Simulation summary

Q: What does transition-state theory on rev-vdW-DF2//r2SCAN+rVV10 (no better than guessing on published processes) give for the initial uptake of (cyclopentadienyl)tris(dimethylamido)hafnium after the inhibitor iodoethane (100 Pa; a full layer wherever it stays) on clean (111) surface of copper in comparison with amorphous HfO2 bearing 6.7 OH per square nanometer (10 Pa precursor partial pressure) (remark: this method missed its lab check on sticking probabilities; first steps on ideal surfaces, not a film's selectivity; one patch of a glass that a learned potential made; this approach missed its lab check on selectivity; uptake on HfO2 is rough)?
A: The log10 of the uptake rate on Cu(111) over that on HfO2 (150 °C) is -1.6, the log10 of the uptake rate on Cu(111) over that on HfO2 (250 °C) is -2.5 and the log10 of the uptake rate on Cu(111) over that on HfO2 (350 °C) is -2.8.

Q: What does PBEsol on HSE06 geometries give for In on Si's site next to interstitial Fe in diamond cubic Si in Fd-3m (charge +1, spin 2, about Cs symmetry, nucleus: In with 4 Si at 2.50 to 2.65 Å and 1 Fe at 2.77 Å, part of the defect, 2.77 Å from the atom with the most spin) (remark: another electronic state than HSE06's; not a gapped ground state in this method)?
A: The net spin on the atom (in its Voronoi cell) is 0.095 electrons.